{"compound": "a Si dangling bond (backed by three Si) with added H near the interface of SiO2 on Si(001)", "system": "0.8 Å into the Si from interface 2", "method": "r²SCAN", "remark": "one site in one model; shallow levels aren't counted; a lower structure may be missing", "single stable charge state over the full range of EF in the Si gap [e]": 0.00}